Calculated properties

AgCoSi2O6 in C2/c was studied in PBE+U, where its cell length a equals 10.08 Å, its b equals 9.202 Å, its c equals 5.403 Å and its conventional-cell β equals 110.5 degrees. Within DFT-PBE, InGaAl2O6 in No. 146 is found to have a cell length a of 5.081 Å, a c of 13.57 Å, a ρ of 5.492 g/cc, a ⟨d_NN⟩ of 1.939 Å, a shortest center-to-vertex distance in the Ga coordination polyhedron of 1.940 Å and a longest Ga bond length in the first coordination shell of 2.128 Å.